First-principles data

r2SCAN meta-GGA gives Bi substituting for W (site 1 of 3) in VW3N4 (Pmm2) (1 in 12) a unit cell dimension a of 2.871 Å, a b of 5.716 Å, a unit-cell edge length c of 4.951 Å, an average nearest-neighbor distance at the 6-coordinate dopant site of 2.407 Å and a change in cell volume per atom of 3.681 %.
r2SCAN meta-GGA predicts that Sn5Ge4Si (Cm) has a unit cell dimension a of 14.29 Å, a b of 4.306 Å and a unit-cell edge length c of 10.55 Å.
r2SCAN+rVV10 predicts that a (110)-oriented surface of LaNiBi (F-43m) (7.0 Å thick layer) has an ionization energy of 3.55 eV.
PET-OMat-S (machine-learned potential) gives MnNiCu2 (I-4m2) a C44 of 90.61 GPa, a Hill-averaged Poisson ratio of 0.307, a polycrystalline P-wave velocity of 5.116 km/s, a transverse sound velocity vt of the polycrystalline aggregate of 2.700 km/s and a ΘD (elastic) of 393.1 K.
r2SCAN meta-GGA gives a (001)-oriented surface of Rh2WO6 (P4_2/mnm) (18.0 Å thick layer) a γ_surf of 1.65 J/m².
HSE03 predicts that a film with its surfaces parallel to the (100) planes of IrB (thickness ~8 Å, Co replacing the outermost Ir atoms) (remark: doubtful) has an E_vac − EF of 4.69 eV.
HSE06+D3(BJ) gives Pb substituting for Ti in Ti2Cl3I3 (Amm2) (1 in 8) (remark: doubtful: the cells may differ in a second way, such as a distortion that only some of them made, so their differences needn't come from the stated change) a calculated widest band gap in the vicinity of the Fermi level of 1.209 eV, a calculated energy gap between occupied and unoccupied states of 1.209 eV, a total spin moment per cell of 4 μB and a maximum spin magnetic moment on a single atom of 0.947 μB.
HSE12s+SOC gives the (010) surface of YTaN2 (Pnma) (4.8 Å film) a calculated band-gap energy of 0.00 eV.
r2SCAN+rVV10 predicts that a Cl substitutional on F (ClF) (site 1 of 2) in CaIrO3-type NaCoF3 (site fraction 1/18) (remark: doubtful: the cell isn't fully relaxed) has a total spin moment per cell of 18 μB and a maximum spin magnetic moment on a single atom of 2.693 μB.
OFR2 predicts that Sn substituting for Al in MgZr6Al (P4/mmm) (1 in 4) has an electronic density of states near the Fermi level (within about 0.4 eV) of 0.961 states/eV per atom.
DFT (PBEsol) predicts that a (001) film of Ta10Nb (about 7 Å thick ({510} on the underlying cubic axes), with W for the outermost Ta) has an electronic density of states near the Fermi level (within about 0.2 eV) of 0.990 states/eV per atom.
r2SCAN meta-GGA gives a (11-20)-oriented surface of EuCdPb (P6_3mc) (5.0 Å thick layer) a maximum spin magnetic moment on a single atom of 6.572 μB.
r2SCAN meta-GGA gives kyanite (Al2SiO5) a formation enthalpy of -3.21 eV/atom. As measured, it has a formation enthalpy of -2593.7 kJ/mol (kyanite, 298 K).
DFT (PBEsol) gives the (100) surface of Ag2In3 (C2/m) (13.5 Å film) an electronic density of states near the Fermi level (within about 0.2 eV) of 0.389 states/eV per atom.
r2SCAN meta-GGA gives Mn3Ir (Pm-3m) (remark: doubtful) a cell volume per atom of 15.0 A^3/atom.
MS-PBEl gives the (110) surface of Mg3HfAu4 (P4/mmm) (11.4 Å film) an E_vac − EF of 4.01 eV.